Crystal, Space group, Theory, Result
Ba-Au-Zn-Al compound Ba2AuZn4Al3, "P-4m2, tetragonal", r2SCAN meta-GGA, hyperbolic window width 0.00 eV; absorptive part ε2 of the interband dielectric function averaged from 800 to 2500 nm 34
barium strontium bismuth oxide Ba3SrBiO6, "R-3, rhombohedral", r2SCAN meta-GGA, mean Bader atomic volume of barium 24.8 Å^3; mean Bader atomic volume of strontium 17.4 Å^3; mean Bader atomic volume of bismuth 14.6 Å^3; mean Bader atomic volume of oxygen 16.2 Å^3